DFT results

[HSE06 on r²SCAN geometries] GaAs (F-43m), ordered alloy with Bi substituting for 1 of 8 As atoms, charge-neutral Ga8As7Bi cell with F-43m symmetry, sheared on the (111) plane in the [11-2] direction, remaining stresses relaxed to zero (remark: on a coarse k-mesh that may miss the band edges): bandgap between the highest occupied and lowest unoccupied states at the maximum of the r2SCAN stress–strain curve (zero if the guest species contributes free carriers) = 0.00 eV